Simulation summary

Compound; Symmetry; System; Method; Remark; Result
Er3Gd2Sn2P; Amm2, #38; -; PBE+U; -; volume per atom 27 Å³ per atom
HfCo8; I4/mmm, #139; (001)-layered antiferromagnetic order; r2SCAN; doubtful: it includes the strain energy of another functional's geometry; energy difference ΔE relative to the calculation started from ferromagnetic (FM) order 408.6 meV per Co atom
Ga2Se2Te; I41md, #109; (001)-plane biaxial strain: +1.5%; r²SCANh; -; calculated bandgap 2.7 eV
CuAl6; I4/mmm, #139; (001)-plane biaxial strain: -1.5%; SevenNet-0 (machine-learned potential); -; "strain energy Es 2.531 meV per atom; mean in-plane normal stress in the tension-positive convention -1.778 GPa"